Computed values

We ran a mean-field microkinetic model on RPBE//rev-vdW-DF2 (worse than guessing on published processes) on thermal ALD of CoAl on Al/Co-terminated CoAl(110) from Co(tmeda)Cl2, then Al(CH3)3 (doses: 10 Pa for 2 s then 100 Pa for 10 s, with 5 s purges, tmeda: tetramethylethylenediamine) (remark: this model missed its lab check; the model has no sink for the precursor's carbon, so any that stays limits growth; the cycles deposit an excess of the co-reactant's metal, with solid C favoured; the co-reactant alone keeps depositing its own metal) and found that its net Al growth per cycle (400 °C) is 9.0 atoms/nm² and its net Co growth per cycle (400 °C) is 0.00 atoms/nm². When thermal ALD of NiAl on Al-terminated NiAl(100) from Ni(dmap)2, then AlH3(N(CH3)3) (doses: 10 Pa for 2 s then 100 Pa for 10 s, with 5 s purges, dmap: 1-dimethylamino-2-propoxide) is calculated with a mean-field microkinetic model on rev-vdW-DF2 (worse than guessing on published processes) (remark: this model missed its lab check; growth from the precursor alone may be false; the precursor already loosens a ligand as it lands; the model has no sink for the precursor's carbon, so any that stays limits growth; saturation is unsure, as dense layers rebuild the surface; by-products leave only because the model's crowding weakens their binding; unlimited, CVD-like growth from an endless supply of gas, off the film's composition, with solid C favoured; the co-reactant alone keeps depositing its own metal; not yet steady), the net Al growth per cycle (100 °C) is 630 atoms/nm², the net Ni growth per cycle (100 °C) is 46 atoms/nm², the net Al growth per cycle (200 °C) is 320000 atoms/nm² and the net Ni growth per cycle (200 °C) is 2100 atoms/nm². We ran a mean-field microkinetic model on rev-vdW-DF2 (worse than guessing on published processes) on thermal ALD of Ni2Al3 on Al-terminated Ni2Al3(10-11) from Ni(EtCp)2, then Al(N(CH3)2)3, then H2 (doses: 10 Pa for 2 s then 100 Pa for 10 s then 100 Pa for 10 s, with 5 s purges) (remark: this model missed its lab check; the model has no sink for the precursor's carbon, so any that stays limits growth; saturation is unsure, as dense layers rebuild the surface; no growth of Ni2Al3, with solid C favoured; that may be false, as this functional puts deposition too far uphill; not yet steady) and found that its net Al growth per cycle (300 °C) is 0.047 atoms/nm² and its net Ni growth per cycle (300 °C) is 0.00 atoms/nm². When thermal ALD of CuAl on Al/Cu-terminated η2-CuAl(001) (axes b < c < a) from [Cu(Me-amd)]2, then AlH(CH3)2 (doses: 10 Pa for 2 s then 100 Pa for 10 s, with 5 s purges, Me-amd: N,N'-dimethylacetamidinate) is calculated with a mean-field microkinetic model on RPBE//rev-vdW-DF2 (worse than guessing on published processes) (remark: this model missed its lab check; growth from the precursor alone may be false; the precursor already loosens a ligand as it lands; the model has no sink for the precursor's carbon, so any that stays limits growth; the cycles deposit an excess of the co-reactant's metal, off the film's composition, with solid C favoured; the co-reactant alone keeps depositing its own metal), the net Al growth per cycle (200 °C) is 7200 atoms/nm² and the net Cu growth per cycle (200 °C) is 3.6 atoms/nm². We ran a mean-field microkinetic model on optB88-vdW//rev-vdW-DF2 (worse than guessing on published processes) on thermal ALD of CuAl2 on Al/Cu-terminated θ-CuAl2(101) from Cu(hfac)(cod), then AlH(CH3)2 (doses: 10 Pa for 2 s then 100 Pa for 10 s, with 5 s purges, cod: 1,5-cyclooctadiene, hfac: hexafluoroacetylacetonate) (remark: this model missed its lab check; the precursor already loosens a ligand as it lands; the model has no sink for the precursor's carbon, so any that stays limits growth; saturation is unsure, as dense layers rebuild the surface; the cycles deposit an excess of the co-reactant's metal, with solid Al2O3 favoured; the co-reactant alone keeps depositing its own metal; not yet steady) and found that its net Al growth per cycle (300 °C) is 270000 atoms/nm² and its net Cu growth per cycle (300 °C) is 0.010 atoms/nm².